Simulation summary

According to transition-state theory on r²SCAN+rVV10 with RPBE's prefactor, an isolated Pd adatom at the A-type step (square microfacet) of Co(0001) (remark: this method missed its lab check on barriers) has a hop-over (roll-over) step-descent rate per path at 25 °C of 8.2 s⁻¹, a hop-over (roll-over) step-descent rate per path at 100 °C of 1600 s⁻¹, a hop-over (roll-over) step-descent rate per path at 250 °C of 620000 s⁻¹ and a hop-over (roll-over) step-descent rate per path at 400 °C of 1.7e+07 s⁻¹. At the transition-state theory on PBEsol with r²SCAN+rVV10's prefactor level, a single Co adatom at a close-packed step of Ag(100) (remark: the same calculation in r2SCAN+rVV10 missed its lab check on barriers) shows a hop-over (roll-over) step-descent rate per path at 25 °C of 1.4e-05 s⁻¹, a hop-over (roll-over) step-descent rate per path at 100 °C of 0.044 s⁻¹, a hop-over (roll-over) step-descent rate per path at 250 °C of 440 s⁻¹ and a hop-over (roll-over) step-descent rate per path at 400 °C of 72000 s⁻¹.